DFT results

hexagonal La3FeWO6S3 in #176 | r2SCAN meta-GGA | average volume of lanthanum atoms by Bader partitioning 18.1 Å^3 | average volume of iron atoms by Bader partitioning 9.1 Å^3 | average volume of tungsten atoms by Bader partitioning 9.2 Å^3 | average volume of oxygen atoms by Bader partitioning 12.4 Å^3 | average volume of sulfur atoms by Bader partitioning 22.8 Å^3
monoclinic Li2CeI8 in #12 | r2SCAN+rVV10 | volume 44.7 Å3/atom
monoclinic AgBi(CO3)2 in #15 | r2SCAN meta-GGA | mean Bader charge on silver atoms 0.73 e | mean Bader charge on bismuth atoms 2.16 e | mean Bader charge on carbon atoms 2.35 e | mean Bader charge on oxygen atoms -1.27 e
C11H9F2NO2 in P-1 | r2SCAN+rVV10 | mean Bader charge on carbon atoms 0.36 e | mean Bader charge on hydrogen atoms 0.13 e | mean Bader charge on oxygen atoms -1.19 e | mean Bader charge on nitrogen atoms -1.35 e | mean Bader charge on fluorine atoms -0.68 e
orthorhombic CsMnScS3 in #63 | r2SCAN+rVV10 shifted to the HSE06 gap | n(0) 2.28 | high-frequency relative permittivity 5.22 | n at 589 nm 2.44 | long-wavelength birefringence 0.225 | optical anisotropy Δn (589 nm) 0.335 | Abbe number 9.0
monoclinic Tl2CeYS4 in #10 | r2SCAN+rVV10 | site-resolved magnetic moment (Ce) 0.99 μB
monoclinic CsInS2 in #15 | r2SCAN + spin-orbit coupling | valence-band spin splitting 0.00 meV | α (VB spin splitting) 0.00 eV Å | conduction band spin-splitting energy 0.00 meV | linear spin-splitting coefficient of the conduction band 0.00 eV Å
monoclinic SrCrO3 in #11 | r2SCAN+U | C44 38.6 GPa | C55 95.0 GPa | C66 10.6 GPa | C15 -0.7 GPa | C25 -1.7 GPa | C35 -1.3 GPa
orthorhombic CsLiZrS3 in #63 | r2SCAN meta-GGA | theoretical Eg 1.66 eV
Ba3Mn2S7 in I4/mmm | r2SCAN meta-GGA | density of states at the Fermi energy 0.38 per eV per atom
SrHfPt2Al in I-4m2 | r2SCAN meta-GGA | shear modulus μ 32.1 GPa | E 87.3 GPa | ν 0.36 | mass per unit volume 10.5 g/cm³ | B 102 GPa | universal elastic anisotropy index 0.58
orthorhombic Cs2V2O6·H2O in #57 | r2SCAN meta-GGA | average electron effective mass 7.60 mₑ
rhombohedral MoPd3 in #166 | r2SCAN meta-GGA | shear modulus μ 54.4 GPa | E 150 GPa | ν 0.38 | mass per unit volume 11.5 g/cm³ | B 207 GPa | universal elastic anisotropy index 3.1
hexagonal Cr2(NH3)6(NH2)3I3 in #194 | r2SCAN+rVV10 | VB1–VB2 splitting in the spin channel of the VBM 0.00 eV
triclinic Cu9Se8 in #1 | r2SCAN meta-GGA | N_3d(EF) of Cu in states/(eV·Cu atom) 0.52 | N_4p(EF) of Se in states/(eV·Se atom) 0.93
triclinic C6H18CoHgN4Sb2Se5 in #2 | r2SCAN+rVV10 | mean Bader charge on selenium atoms -0.72 e